Formula; Space group; System; Theory; Remark; Result
H-free amorphous silicon oxycarbide with 9 at.% C (Si42C10O64 model); -; reaction Si-O + H2 → Si-H + H-O of one molecule with one Si-O bond, scission of a representative 1.61 Å bond, with 4 O around the attacked silicon and 2 Si subtending 121° at the leaving oxygen; r2SCAN on r2SCAN+rVV10 geometries; "the same calculation in r2SCAN+rVV10 missed its lab check on reaction energies; the glass is a bond-switching model; the attacked bond doesn't fully break"; ΔE_rxn (vs. free molecule + empty glass, negative = favourable) 1.72 eV
amorphous phase of Al2O3; -; one Ar atom; r2SCAN+rVV10; "not checked against measurements; a learned potential made the glass; in some cells counted from a lower form of the glass"; "median lowest-site insertion energy E_ins (5 cells, free-gas reference, negative = bound) 1.10 eV; median solution energy over 5 cells with zero-point correction (most favourable site in each, relative to the free gas, negative if bound) 1.13 eV"
F-for-O substitution in amorphous In-Zn oxide with 5 In to every 1 Zn; -; at an O site originally bonded to Zn at 2.04 Å, In at 2.27 Å, In at 2.32 Å, In at 2.43 Å, In at 2.53 Å; HSE06 (relaxed in HSE06); "a learned potential made the glass; not checked against measurements; one site in one model"; energy change on filling the oxygen vacancy from ½F2 (charge +2 before and +1 after, Fermi level at the conduction band edge, negative if favourable) -4.14 eV
Co-doped Σ9 (221)[1-10] symmetric tilt grain boundary in fcc Cu; -; dopant on Cu site, 5.21 dopant atoms/nm²; PBEsol + Landauer transport; "the same calculation in r2SCAN missed its lab check on pure metals' clean boundaries; the solute hardly binds there; the solute's site lies off the boundary plane; what a magnetic solute adds depends strongly on the functional"; "spin-up RA product 0.560 fΩ m²; RA of the spin-down channel alone 1.70 fΩ m²"
free-standing (011) slab of polar orthorhombic (Pca21) HfO2 with 8 cation layers; -; bulk polarization along c, pristine surfaces, named by the polarization of the unrelaxed slab; one-shot HSE06 on r2SCAN+rVV10 orbitals and geometries; "not checked against measurements; the film left that phase as it relaxed, and what it became depends on the search; the k-mesh can miss a band edge"; "ionization potential of the positively poled surface 6.91 eV; ionization energy of the negative polar surface 6.91 eV; electron affinity of the positive polar surface 1.32 eV; electron affinity (negative polarization face) 1.32 eV; calculated E_gap (counting any surface states) 5.59 eV"
gaseous TeOCl; -; name: chlorooxotellurium; CCSD(T)//ωB97X-D3(BJ); not checked against measurements; "IP_vert 9.00 eV; adiabatic ionisation energy 9.00 eV; VEA 1.98 eV"
wurtzite gallium(III) nitride; P63mc; B_i center, defects of charge +3 at 1 × 10²⁰ cm⁻³, no scattering by free electrons or holes; HSE06 (partly with r2SCAN force constants) + T-matrix and Boltzmann transport; "the same calculation in r2SCAN missed its lab check on dopants that give free carriers; the defect's scattering is probably a little low; from a small supercell, whose images affect the defect strongly"; "average phonon-defect scattering rate at 1 THz 0.49 ns⁻¹; average phonon-defect scattering rate at 1.5 THz 4.9 ns⁻¹; average phonon-defect scattering rate at 2 THz 79 ns⁻¹; average phonon-defect scattering rate at 3 THz 100 ns⁻¹; average phonon-defect scattering rate at 4 THz 93 ns⁻¹; average phonon-defect scattering rate at 6 THz 130 ns⁻¹"
O2 molecule at an interstitial site in amorphous InGaZnO with an In:Ga:Zn ratio of 1:1:2; -; charge -2, as a peroxide ion, with O bonded to Zn at 1.98 Å, Zn at 1.99 Å, and O bonded to In at 2.15 Å, In at 2.24 Å; r²SCAN; a learned potential made the glass; "d(O–O) 1.492 Å; harmonic frequency of the defect's highest localized mode with the host clamped 877 cm^-1; mean q_Bader of that O -0.70 e"